Computed values

BiCu3Se4(102) surface (I-42m), Se-terminated, with BiCu3Se2 beneath by DFT-r2SCAN -> tensile surface stress averaged over directions 0.4 N/m
kesterite Cu2BeSnSe4(102) surface, terminated by a half layer of Se, with Cu2BeSnSe beneath by DFT-r2SCAN -> work function 5.42 eV